Formula & Space group & Case & Method & Remark & Result \\
\hline
Nb4CTe5 & C2/m & - & r²SCAN & - & Fermi-level density of states g(EF) in the presence of SOC 0.30 per eV per atom \\
Ti4Ta2Ge3C3 & C2/c & - & r²SCAN & - & N(EF) 0.38 per eV per atom \\
ScTe3 & Cmcm & - & r²SCAN+rVV10 & - & bulk elastic modulus 48 GPa \\
Ag5AsSe6 & C2/m & - & r²SCAN & - & CIE L* 64; colour parameter a* 0.00; CIELAB b* -9; colour coordinate C* (CIELAB) 9 \\
Sc2MgHf & P4/mmm & - & r²SCAN & - & wavelength of the dip in R(λ) 440 nm; reflectivity at the dip 47 % \\
Mo5P4 & I4/m & - & r²SCAN & - & interband ε2 at 3 eV 21; interband ε2 at 5 eV 14 \\
Rb2CeCrO4 & P-3m1 & - & HSE06 & - & max abs(m) in Cr atomic spheres 2.71 μB; max abs(m) in Ce atomic spheres 0.91 μB \\
NbAu4 & I4/mmm & - & r²SCAN & - & formation enthalpy -0.10 eV atom⁻¹ \\
WCr2Ga & P4/mmm & - & r²SCAN & - & intraband plasma frequency 2.69 eV; root mean square (RMS) electron velocity on the Fermi surface 4.68 ×10⁵ m/s; resistivity–mean free path product (ρλ) 34.3 ×10⁻¹⁶ Ω m²; minimum plasma energy ħω_p 2.14 eV; largest principal plasma frequency 2.93 eV; ρ × λ (best axis) 29.2 ×10⁻¹⁶ Ω m² \\
FeCo3P4 & Pm & - & r²SCAN & metallic, and in good metals electrons carry most of the heat & bulk modulus divided by modulus of rigidity 1.66; longitudinal elastic wave velocity (vl) 7.58 km/s; shear wave velocity 4.38 km/s; average sound speed v_avg 4.86 km/s; T_Debye 647 K; amorphous limit of the lattice thermal conductivity 1.8 W m⁻¹ K⁻¹ \\
beta-mercuric chromate & - & - & r²SCAN & - & bulk modulus divided by modulus of rigidity 6.66; longitudinal elastic wave velocity (vl) 3.18 km/s; shear wave velocity 1.12 km/s; average sound speed v_avg 1.28 km/s; T_Debye 154 K; amorphous limit of the lattice thermal conductivity 0.50 W m⁻¹ K⁻¹ \\
CaLa3Ir & C2 & 193Ir Mössbauer spectrum & r²SCAN & - & average Mössbauer isomer shift (IS) referenced to iridium metal 2.99 mm/s \\